{"compound": "ordered Al₂S₁.₅Se₁.₅", "space_group": "#10", "system": "+1.5% uniaxial strain along [100], other dimensions held", "method": "MACE-MPA-0+D3(BJ) (machine-learned potential)", "elastic strain energy [meV per atom]": 1.865, "σ (uniaxial, tension positive) [GPa]": 1.975}
{"compound": "MgS", "space_group": "#186", "method": "HSE06@PBE", "calculated Eg^dir [eV]": 4.377}
{"compound": "FeTe", "space_group": "F-43m", "method": "LAK", "remark": "not the ground state; doubtful: it includes the strain energy of another functional's geometry", "total energy with respect to the P63/mmc structure [meV per atom]": -8.46}
{"compound": "Al3Si6N11", "space_group": "P4bm", "method": "PET-OMAD-S (machine-learned potential)", "ΔEf [eV per atom]": -0.88}